Calculations on Sb incorporated on the N sublattice in V₂N in P3̄1m (most stable of the symmetry-inequivalent sites, chemical-potential limits from the pure elements or the onset of spontaneous vacancies, other compounds neglected) with optB86b-vdW on r2SCAN geometries (remark: not checked against measurements) yield a Sb impurity formation energy in the V-rich limit, referenced to bulk Sb of 5.61 eV and a Sb impurity formation energy in the N-rich limit, referenced to bulk Sb of 8.90 eV.

With RPBE on r2SCAN geometries, we obtain for Mn incorporated on the Si sublattice in TiSi₂ in Cmcm (lowest-energy inequivalent site) (remark: not checked against measurements) a defect formation energy of dissolved Mn, chemical potentials fixed by bulk Mn and bulk Si of 0.45 eV.

With optB86b-vdW on r2SCAN geometries, we obtain for Ti at an interstitial site in HfC in Fm3̄m (remark: not checked against measurements) a solution energy of Ti relative to bulk Ti of 7.15 eV.

Calculations on Os on Rh's site in RhSi in Pnma (rich limits set by the pure elements or spontaneous vacancies, ignoring other compounds) with r2SCAN (remark: not checked against measurements) yield an Os impurity formation energy in the Rh-rich limit, referenced to bulk Os of 1.01 eV and an Os impurity formation energy in the Si-rich limit, referenced to bulk Os of -0.68 eV.

Calculations on Cr incorporated on the Ir sublattice in IrO₂ in P4₂/mnm with r2SCAN (remark: not checked against measurements) yield a defect formation energy of dissolved Cr, chemical potentials fixed by bulk Cr and bulk Ir of -3.84 eV.

Calculations on an extra Mo atom in amorphous TiSi2O6 (charge +1, Fermi level at mid-gap, mean over cells' lowest sites) with PBEsol on r2SCAN geometries (remark: not checked against measurements; a learned potential made the glass) yield a solution energy relative to bulk Mo of 1.64 eV and an incorporation energy relative to an isolated Mo atom of -5.47 eV.

Calculations on carbon trapped by the hafnium vacancy in HfN in Fm3̄m (C with 1 N neighbours, host N displaced off lattice sites, vacancy formation included, C from CH₄ releasing H₂, removed Hf referenced to the pure element) with r2SCAN (remark: not checked against measurements) yield an E_sol (no ZPE) of 5.95 eV and a solution energy E_sol including zero-point energy of 5.44 eV.

With r2SCAN+rVV10, we obtain for one NH3 molecule in GeSe₂ (amorphous) (at the minimum-energy site of one simulation cell, centre 2.51 Å from the closest atom of the guest-free glass, closest contact N···Se = 2.71 Å) (remark: not checked against measurements; a learned potential made the glass; counted from a lower form of the glass) an E_sol (vs. free gas, < 0 if bound) of -0.67 eV and a solution-energy zero-point correction ΔE_ZPE of 0.07 eV.

With PBEsol on r2SCAN geometries, we obtain for Ga incorporated on the Si sublattice in MoSi₂ in I4/mmm (rich limits from the elemental reference phases or the onset of spontaneous vacancy formation, neglecting secondary compound phases) (remark: not checked against measurements; may not be converged with the cell's size) a Ga impurity formation energy in the Mo-rich limit, referenced to bulk Ga of -0.29 eV and a Ga impurity formation energy in the Si-rich limit, referenced to bulk Ga of 0.61 eV.

Calculations on Pt incorporated on the Nb sublattice in NbN in P6̄m2 (rich limits from the elemental reference phases or the onset of spontaneous vacancy formation, neglecting secondary compound phases) with r2SCAN (remark: not checked against measurements) yield a Pt impurity formation energy in the Nb-rich limit, referenced to bulk Pt of 4.78 eV and a Pt impurity formation energy in the N-rich limit, referenced to bulk Pt of 2.12 eV.

With r2SCAN, we obtain for Cd incorporated on the Pt sublattice in PtAl₂ in Fm3̄m (rich limits from the elemental reference phases or the onset of spontaneous vacancy formation, neglecting secondary compound phases) (remark: not checked against measurements) a Cd impurity formation energy in the Pt-rich limit, referenced to bulk Cd of 3.38 eV and a Cd impurity formation energy in the Al-rich limit, referenced to bulk Cd of 0.48 eV.

Calculations on P at an interstitial site in TiAl₃ in I4/mmm (energetically preferred site, P surrounded by 5 Al and 4 Ti, off-site Al host atoms, with respect to the isolated P2 molecule) with PBEsol on rescaled r2SCAN geometries (remark: not checked against measurements) yield an E_sol (no ZPE) of 0.23 eV and an energy of dissolution (r2SCAN ZPVE included) of 0.26 eV.

Calculations on Sc incorporated on the Zr sublattice in ZrB₂ in P6/mmm with RPBE on r2SCAN geometries (remark: not checked against measurements; may not be converged with the cell's size) yield a defect formation energy of dissolved Sc, chemical potentials fixed by bulk Sc and bulk Zr of 0.15 eV.

With PBEsol on r2SCAN geometries, we obtain for Cu incorporated on the Si sublattice in IrSi in Pnma (rich limits from the elemental reference phases or the onset of spontaneous vacancy formation, neglecting secondary compound phases) (remark: not checked against measurements) a Cu impurity formation energy in the Ir-rich limit, referenced to bulk Cu of 1.18 eV and a Cu impurity formation energy in the Si-rich limit, referenced to bulk Cu of 2.63 eV.

Calculations on Na at an interstitial site in NbSi₂ in P6₂22 with RPBE on r2SCAN geometries (remark: not checked against measurements; it pushes an atom of Si off its site) yield a solution energy of Na relative to bulk Na of 6.10 eV.

With RPBE on r2SCAN geometries, we obtain for Sb incorporated on the Mo sublattice in Mo₃Si in Pm3̄n (remark: not checked against measurements) a defect formation energy of dissolved Sb, chemical potentials fixed by bulk Sb and bulk Mo of 3.45 eV.

Calculations on Bi incorporated on the Si sublattice in Pd₂Si in P6̄2m (lowest-energy inequivalent site) with optB86b-vdW on r2SCAN geometries (remark: not checked against measurements) yield a defect formation energy of dissolved Bi, chemical potentials fixed by bulk Bi and bulk Si of 1.69 eV.

With RPBE on r2SCAN geometries, we obtain for a substitutional Y impurity in Ru in P6₃/mmc (remark: not checked against measurements) a solution energy of Y relative to bulk Y of 1.30 eV.

Calculations on an additional magnesium atom in the amorphous La₂Si₂O₇ matrix (charge q = +2, EF − E_VBM = Eg/2, mean of the per-cell minimum-energy sites) with DD-PBE0 on r2SCAN geometries (remark: not checked against measurements; a learned potential made the glass; the glass settled further in some cells) yield an incorporation energy relative to an isolated Mg atom of -5.49 eV.

With r2SCAN+rVV10 on rescaled r2SCAN geometries, we obtain for Cl at an interstitial site in W₂C in P3̄1m (ground-state configuration, Cl adjacent to 8 C and 6 W, Cl₂ gas as the Cl reservoir) (remark: not checked against measurements) an E_sol (no ZPE) of 5.08 eV and an energy of dissolution (r2SCAN ZPVE included) of 5.12 eV.

Calculations on Ca incorporated on the Ni sublattice in NiSi in Pnma with RPBE on r2SCAN geometries (remark: not checked against measurements) yield a defect formation energy of dissolved Ca, chemical potentials fixed by bulk Ca and bulk Ni of 4.04 eV.

Calculations on Ge incorporated on the N sublattice in VN in P6̄m2 (rich limits from the elemental reference phases or the onset of spontaneous vacancy formation, neglecting secondary compound phases) with PBEsol on r2SCAN geometries (remark: not checked against measurements) yield a Ge impurity formation energy in the V-rich limit, referenced to bulk Ge of 4.95 eV and a Ge impurity formation energy in the N-rich limit, referenced to bulk Ge of 7.71 eV.

Calculations on Bi at an interstitial site in Ta₅N₆ in P6₃/mcm with PBEsol on r2SCAN geometries (remark: not checked against measurements; it pushes an atom of Ta off its site) yield a solution energy of Bi relative to bulk Bi of 7.59 eV.

With DD-PBE0 on r2SCAN geometries, we obtain for an excess Rh atom in BPSG with B:P:Si = 3:2:14 (q = 0, ensemble mean over amorphous models, lowest-energy site in each) (remark: not checked against measurements; the glass is a bond-switching model) an incorporation energy relative to an isolated Rh atom of -0.91 eV.

Calculations on Sc incorporated on the Nb sublattice in Nb₂N in P3̄1m (rich limits from the elemental reference phases or the onset of spontaneous vacancy formation, neglecting secondary compound phases) with optB86b-vdW on r2SCAN geometries (remark: not checked against measurements) yield a Sc impurity formation energy in the Nb-rich limit, referenced to bulk Sc of -0.70 eV and a Sc impurity formation energy in the N-rich limit, referenced to bulk Sc of -2.27 eV.

Calculations on Pd incorporated on the Si sublattice in Ti₃SiC₂ in P6₃/mmc with r2SCAN (remark: not checked against measurements) yield a defect formation energy of dissolved Pd, chemical potentials fixed by bulk Pd and bulk Si of 0.39 eV.

Calculations on interstitial Mg in Ta2N in P-31m with RPBE on r2SCAN geometries (remark: not checked against measurements) yield a solution energy of Mg relative to bulk Mg of 7.98 eV.